DFT results

Crystal	Symmetry	System	Method	Remark	Result
a-InGaZnO4 obtained at a quenching rate of 270 K ps⁻¹	-	Ga atom (neighbours O at 1.83, 1.84, 1.85 and 1.87 Å; nearest metal Zn at 3.01 Å; 2.47 Å from the defect) at interstitial H (charge +1; as a hydroxyl; nearest metals Ga at 2.5 Å, In at 2.7 Å, Zn at 3.0 Å, In at 3.2 Å and Ga at 3.6 Å)	r2SCAN ΔSCF	not checked against measurements; a learned potential made the glass; without the cell's charged background, about 0.2 eV higher per unit of positive charge	core-level Ga 2p binding-energy shift (relative to its element's mean in the defect-free film) 0.28 eV
zincblende gallium monoarsenide	F-43m	(C_As–Vac_As) defect complex, charge +2, atom: Ga with 1 C at 1.98 Å and 2 As at 2.46 Å, 2.0 Å from the defect	r2SCAN ΔSCF	such values missed their lab check, which had only other elements; one k-point can split like atoms by about 0.3 eV	core-level Ga 2p binding-energy shift (relative to the perfect crystal) 0.85 eV; initial-state part of the Ga 2p shift (relative to the perfect crystal) 0.78 eV; final-state (screening) part of the Ga 2p shift (relative to the perfect crystal) 0.07 eV
amorphous 2:1:2 indium-gallium-zinc oxide	-	Ga atom (neighbours O at 1.82, 1.87, 1.91 and 1.96 Å; nearest metal Zn at 2.85 Å; 2.78 Å from the defect) at an O vacancy (charge +2; the missing O was bonded to 1 In and 2 Ga; nearest metals Ga at 2.6 Å, In at 2.7 Å, Ga at 2.8 Å, Zn at 3.3 Å and Ga at 3.3 Å)	LAK ΔSCF on r2SCAN geometries	not checked against measurements; a learned potential made the glass; without the cell's charged background, about 0.2 eV higher per unit of positive charge	core-level Ga 2p binding-energy shift (relative to its element's mean in the defect-free film) 0.69 eV
bilayer of a-Al2O3 on top of a-InGaZnO4	-	Ga atom (bonded to 4 O at 1.77 to 1.93 Å; 5.9 Å from the defect's centre; 2.2 Å into the amorphous InGaZnO4 from the interface) at C on O's site with added H (charge +3; 0.3 Å into the amorphous InGaZnO4 from the interface) in a stack	r2SCAN ΔSCF on HSE06 geometries	atoms' shifts narrowly missed their lab check; one small model of the interface; includes a wider rearrangement of the stack; atoms move off their sites; a lower structure may be missing	core-level Ga 2p binding-energy shift (relative to the mean line inside the amorphous InGaZnO4 without the defect) 0.07 eV
non-crystalline Ga2O3	-	Ga atom (with a share of the trapped electrons; neighbours O at 1.86, 1.92 and 1.96 Å; nearest metal Ga at 2.49 Å; 1.59 Å from the defect) at an O vacancy (charge 0; the missing O was bonded to 3 Ga; nearest metals Ga at 1.6 Å, Ga at 1.6 Å, Ga at 1.9 Å, Ga at 3.4 Å and Ga at 3.5 Å)	LAK ΔSCF on r2SCAN geometries	not checked against measurements; a learned potential made the glass	core-level Ga 2p binding-energy shift (relative to its element's mean in the defect-free film) 0.00 eV
amorphous oxide of In and Ga in the atomic ratio 2:1	-	Ga atom (neighbours O at 1.81, 1.85, 1.85 and 1.99 Å; nearest metal In at 3.05 Å; 2.32 Å from the defect) at an O vacancy (charge +2; the missing O was bonded to 1 In and 2 Ga; nearest metals Ga at 2.3 Å, Ga at 2.4 Å, In at 2.4 Å, Ga at 3.1 Å and Ga at 3.1 Å)	LAK ΔSCF on r2SCAN geometries	not checked against measurements; a learned potential made the glass; the structure isn't a minimum in HSE06; includes a lasting rearrangement of the glass; without the cell's charged background, about 0.2 eV higher per unit of positive charge	core-level Ga 2p binding-energy shift (relative to its element's mean in the defect-free film) 0.62 eV
CuAu-type InGaAs2	-	(Vac_As–Vac_Ga) defect complex, In and Ga in alternate (001) planes (the real alloy is mostly random), charge 0, atom: Ga with 3 As at 2.41 Å, 3.1 Å from the defect	PBEsol ΔSCF on r2SCAN geometries	such values missed their lab check, which had only other elements; one k-point can split like atoms by about 0.3 eV	core-level Ga 2p binding-energy shift (relative to the perfect crystal) 0.36 eV
amorphous oxide of In and Ga in the atomic ratio 1:1	-	metal with a share of the trapped electrons at interstitial H (charge -1; with two electrons trapped on metals)	r2SCAN ΔSCF	not checked against measurements; a learned potential made the glass; without the cell's charged background, about 0.2 eV higher per unit of positive charge; some sites may ionize in a larger cell; most sites include a lasting rearrangement of the glass; most sites are probably less stable than at charge +1	core-level Ga 2p binding-energy shift (relative to its element's mean in the defect-free film, mean over 6 sites where that is Ga) -0.62 eV; core-level Ga 2p binding-energy shift (relative to its element's mean in the defect-free film, lowest of 6 sites where that is Ga) -1.21 eV; core-level Ga 2p binding-energy shift (relative to its element's mean in the defect-free film, highest of 6 sites where that is Ga) -0.32 eV
amorphous 3:1:1 indium-gallium-zinc oxide	-	Ga atom (neighbours O at 1.83, 1.86, 1.86, 1.93 and 2.15 Å; nearest metal Zn at 2.80 Å; 2.6 Å from the defect) at interstitial H (charge +1; as a hydroxyl; nearest metals Ga at 2.6 Å, In at 2.6 Å, In at 2.6 Å, In at 3.0 Å and Zn at 3.2 Å)	HSE06 ΔSCF on r2SCAN geometries	not checked against measurements; a learned potential made the glass; without the cell's charged background, about 0.2 eV higher per unit of positive charge	core-level Ga 2p binding-energy shift (relative to its element's mean in the defect-free film) 0.29 eV
amorphous 1:3:2 indium-gallium-zinc oxide	-	Ga atom (neighbours O at 1.88, 1.88, 1.95 and 2.02 Å; H at 1.71 Å; nearest metal In at 3.01 Å; 1.71 Å from the defect) at an O vacancy holding one H (charge +1; as H on metal; the missing O was bonded to 1 In and 2 Ga; nearest metals Ga at 1.8 Å, In at 2.1 Å, Ga at 2.8 Å, Ga at 3.2 Å and Ga at 3.2 Å)	r2SCAN ΔSCF	not checked against measurements; a learned potential made the glass; without the cell's charged background, about 0.2 eV higher per unit of positive charge	core-level Ga 2p binding-energy shift (relative to its element's mean in the defect-free film) 0.03 eV
amorphous 4:2:3 indium-gallium-zinc oxide	-	Ga atom (neighbours O at 1.80, 1.83 and 1.94 Å; H at 1.58 Å; nearest metal Zn at 2.93 Å; 1.58 Å from the defect) at an O vacancy holding two H (charge +2; as one H on metal and a hydroxyl; the missing O was bonded to 1 In, 1 Ga and 2 Zn; nearest metals Ga at 1.8 Å, Zn at 2.1 Å, In at 2.5 Å, Zn at 2.9 Å and Zn at 3.5 Å)	LAK ΔSCF on r2SCAN geometries	not checked against measurements; a learned potential made the glass; without the cell's charged background, about 0.2 eV higher per unit of positive charge	core-level Ga 2p binding-energy shift (relative to its element's mean in the defect-free film) 0.44 eV
amorphous 2:1:1 indium-gallium-zinc oxide	-	Ga atom (neighbours O at 1.85, 1.87, 1.93, 1.97 and 2.02 Å; nearest metal Ga at 2.99 Å), quenched structure 2, no defects	LAK ΔSCF on r2SCAN geometries	not checked against measurements; a learned potential made the glass	core-level Ga 2p binding-energy shift (relative to its element's mean in the defect-free film) -0.13 eV
amorphous In-Ga-Zn oxide (In:Ga:Zn = 4:1:1)	-	Ga atom (with a share of the trapped electrons; neighbours O at 1.91, 1.91 and 1.92 Å; nearest metal Zn at 2.44 Å; 2.84 Å from the defect) at interstitial H (charge -1; as a hydroxyl; nearest metals Zn at 2.3 Å, Ga at 2.5 Å, In at 2.5 Å, Zn at 2.7 Å and Ga at 2.8 Å)	LAK ΔSCF on r2SCAN geometries	not checked against measurements; a learned potential made the glass; it may ionize in a larger cell; metals trap two of the electrons, and in HSE06 such forms are almost never as stable as charge +1; without the cell's charged background, about 0.2 eV higher per unit of positive charge	core-level Ga 2p binding-energy shift (relative to its element's mean in the defect-free film) -0.83 eV
wurtzite gallium mononitride	-	(P_N–Ga_i) defect complex, charge +3, atom: Ga with 3 N at 1.96 to 1.98 Å, 1 P at 2.42 Å and 6 Ga at 2.43 to 2.62 Å, part of the defect	r2SCAN ΔSCF	such values missed their lab check, which had only other elements	core-level Ga 2p binding-energy shift (relative to the perfect crystal) 2.63 eV; initial-state part of the Ga 2p shift (relative to the perfect crystal) 3.04 eV; final-state (screening) part of the Ga 2p shift (relative to the perfect crystal) -0.41 eV
amorphous 2:2:1 indium-gallium-zinc oxide	-	Ga atom (neighbours O at 1.83, 1.86, 1.91, 1.94 and 2.19 Å; nearest metal Ga at 2.86 Å), quenched structure 4, no defects	r2SCAN ΔSCF	not checked against measurements; a learned potential made the glass	core-level Ga 2p binding-energy shift (relative to its element's mean in the defect-free film) -0.19 eV
amorphous oxide of Ga and Zn in the atomic ratio 1:2	-	Ga atom (with a share of the trapped electrons; neighbours O at 1.88, 1.89 and 1.90 Å; nearest metal Ga at 2.56 Å; 1.6 Å from the defect) at an O vacancy (charge 0; the missing O was bonded to 2 Ga and 1 Zn; nearest metals Ga at 1.6 Å, Ga at 1.6 Å, Zn at 2.9 Å, Zn at 3.4 Å and Zn at 3.4 Å)	LAK ΔSCF on r2SCAN geometries	not checked against measurements; a learned potential made the glass; includes a lasting rearrangement of the glass	core-level Ga 2p binding-energy shift (relative to its element's mean in the defect-free film) -0.22 eV
Al2O3-on-Al0.25Ga0.75N heterostructure with (0001) substrate orientation	-	Ga atom (bonded to 3 N at 1.94 Å; 2.0 Å from the defect's centre; 6.0 Å into the Al0.25Ga0.75N from the interface at the Ga face (0001) of Al0.25Ga0.75N) at an N vacancy (charge +1; 6.1 Å into the Al0.25Ga0.75N from the interface at the N face (000-1) of Al0.25Ga0.75N) in a stack	HSE06 ΔSCF	atoms' shifts narrowly missed their lab check; one small model of the interface; the glass has partly ordered	core-level Ga 2p binding-energy shift (relative to the same atom without the defect) 0.60 eV
diamond-cubic Ge	Fd-3m	Ga on Ge's site next to interstitial H, at the measured lattice, charge 0, atom: Ga with 1 H at 1.72 Å and 3 Ge at 2.40 Å, part of the defect	HSE06 ΔSCF on r2SCAN geometries	such values missed their lab check, which had only other elements; one k-point can split like atoms by about 0.3 eV	core-level Ga 2p binding-energy shift (relative to Ga on Ge's site at charge -1) 0.75 eV
bilayer of a-HfO2 on top of a-InGa3Zn2O8	-	Ga atom (bonded to 5 O at 1.89 to 2.03 Å; 2.1 Å from the defect's centre; 2.5 Å into the amorphous InGa3Zn2O8 from the interface) at an O vacancy (charge 0; 2.5 Å into the amorphous InGa3Zn2O8 from the interface) in a stack	HSE06 ΔSCF	atoms' shifts narrowly missed their lab check; one small model of the interface	core-level Ga 2p binding-energy shift (relative to the mean line inside the amorphous InGa3Zn2O8 without the defect) -0.36 eV
amorphous oxide of Ga and Zn in the atomic ratio 5:1	-	Ga atom (neighbours O at 1.75, 1.78 and 1.82 Å; nearest metal Ga at 3.01 Å; 2.43 Å from the defect) at an O vacancy (charge +2; the missing O was bonded to 2 Ga and 2 Zn; nearest metals Ga at 2.2 Å, Ga at 2.4 Å, Zn at 2.5 Å, Zn at 2.7 Å and Ga at 3.0 Å)	HSE06 ΔSCF on r2SCAN geometries	not checked against measurements; a learned potential made the glass; includes a lasting rearrangement of the glass; without the cell's charged background, about 0.2 eV higher per unit of positive charge	core-level Ga 2p binding-energy shift (relative to its element's mean in the defect-free film) 1.29 eV
amorphous 1:4:1 indium-gallium-zinc oxide	-	Ga atom (neighbours O at 1.79, 1.83, 1.88 and 1.90 Å; nearest metal Ga at 2.91 Å; 2.97 Å from the defect) at interstitial H (charge +1; as a hydroxyl; nearest metals Ga at 2.4 Å, Ga at 2.6 Å, In at 2.6 Å, Ga at 2.8 Å and Ga at 2.9 Å)	LAK ΔSCF on r2SCAN geometries	not checked against measurements; a learned potential made the glass; includes a lasting rearrangement of the glass; without the cell's charged background, about 0.2 eV higher per unit of positive charge	core-level Ga 2p binding-energy shift (relative to its element's mean in the defect-free film) 0.44 eV
wurtzite zinc monoxide	-	(Ga_Zn–N_O) defect complex, charge 0, atom: Ga with 1 N at 1.84 Å and 3 O at 1.90 to 1.91 Å, part of the defect	PBEsol ΔSCF on r2SCAN geometries	such values missed their lab check, which had only other elements	core-level Ga 2p binding-energy shift (relative to Ga on Zn's site at charge +1) -0.99 eV
Al2O3 on GaN(0001)	-	Ga atom (bonded to 4 N at 1.95 to 1.97 Å; 3.7 Å from the defect's centre; 1.6 Å into the GaN from the interface at the N face (000-1) of GaN) at interstitial H (charge +1; 2.3 Å into the GaN from the interface at the N face (000-1) of GaN) in a stack	r2SCAN ΔSCF on HSE06 geometries	atoms' shifts narrowly missed their lab check; one small model of the interface; the glass has partly ordered	core-level Ga 2p binding-energy shift (relative to the same atom without the defect) 0.30 eV
bilayer of a-Al2O3 on top of a-InGaZn4O7	-	Ga atom (bonded to 3 O at 1.86 to 1.89 Å and 1 N at 1.88 Å; bonded to the added N; 0.4 Å into the amorphous Al2O3 from the interface) at an O vacancy with added NH (charge 0; at the interface) in a stack	PBEsol ΔSCF on HSE06 geometries	atoms' shifts narrowly missed their lab check; one small model of the interface; includes a wider rearrangement of the stack; atoms move off their sites; includes this model's interface dipole	core-level Ga 2p binding-energy shift (relative to the mean line inside the amorphous InGaZn4O7 without the defect) 0.23 eV; initial-state part of the Ga 2p shift (relative to the mean line inside the amorphous InGaZn4O7 without the defect) 0.12 eV; final-state (screening) part of the Ga 2p shift (relative to the mean line inside the amorphous InGaZn4O7 without the defect) 0.11 eV